Calculated properties

Task: estimate the MACE-MPA-0 (machine-learned potential) result for Sr2Rh4NiP3 [P-4m2, no. 115].
Answer: C44 44.31 GPa, Voigt-Reuss-Hill Poisson ratio ν_VRH 0.360, polycrystalline longitudinal sound velocity 5.046 km/s, vt (polycrystal) 2.361 km/s and θD from elastic constants 307.4 K

Q: What does HSE06 give for V3GeO8 [Immm, no. 71]?
A: The maximum site-projected spin moment is 1.043 Bohr magnetons.

Q: What does PET-OMat-S (machine-learned potential) give for VTl2F4 [I4/mmm, no. 139]?
A: The VRH shear modulus G is 9.12 GPa, the Young's modulus (Voigt–Reuss–Hill average) is 25.47 GPa, the C11 is 93.08 GPa, the C12 is 22.65 GPa, the C13 is 24.36 GPa and the C33 is 52.14 GPa.

Task: estimate the HSE12s result for IrCu15 [P-6m2, no. 187].
Answer: cell volume per atom 12.3 Å³ per atom

Q: What does rigid-ion Morse (force field) give for ZnSiO3 [R32, no. 155] ((0001) in-plane biaxial strain of -1%)?
A: The strain energy Es is 2.769 meV per atom and the mean in-plane normal stress in the tension-positive convention is -5.040 GPa.

Q: What does PBEsol give for NiGeO2 [P1, no. 1] (at 4 gigapascals)?
A: The longest O–neighbour distance in the first coordination sphere is 2.120 Å and the relative change in volume ΔV/V0 is -9.601 %.

Q: What does LDA give for Li3O2 [R-3m, no. 166] (remark: doubtful: it includes the strain energy of another functional's geometry)?
A: The heat of formation is -1.34 eV atom⁻¹.

Task: estimate the MACE-MPA-0 (machine-learned potential) result for IrPt3Cu2Al3 [Pmm2, no. 25].
Answer: lowest zone-center optical phonon frequency (negative if imaginary) -139.9 cm-1